| formula | space group | system | theory | density of states within about 0.2 eV of the Fermi energy [states/eV per atom] |
|---|---|---|---|---|
| orthorhombic BaRu2O6(010) | Pbam, #55 | 10.1 Å thick | r2SCAN meta-GGA | 0.684 |